crystal & experiment & method & Poisson's ratio (Hill average) & longitudinal speed of sound in a polycrystal [km/s] & transverse speed of sound in a polycrystal [km/s] & elastic Debye temperature [K] \\
\hline
B1 indium(III) arsenide & InAs (F-43m): Poisson's ratio = 0.3, longitudinal speed of sound = 4.2 km/s, transverse speed of sound = 2.35 km/s, Debye temperature = 249 K (bulk value) & r²SCAN & 0.302 & 4.112 & 2.191 & 256.3 \\